{"formula": "CsNiAs", "sg": "Pnma", "case": "(103) surface", "xc": "r2SCAN meta-GGA", "work function [eV]": 2.8}
{"formula": "HfO2: monoclinic HfO2 with 2 F and 1 Ti added, and 1 Hf and 1 O removed, structure 080b5b", "xc": "PBEsol", "total energy change from the initial state [eV]": -1.03}